Simulation summary

Q: What does DFT-PBEsol give for VCr4Mo2 (C2/m)?
A: The mean distance from Cr to its 8 nearest neighbours is 2.535 Å.